Computed values

According to PET-MAD-S 1.6 (machine-learned potential), MgHfRuCu [F$\bar{4}$3m] has a formation energy of -0.3 eV per atom.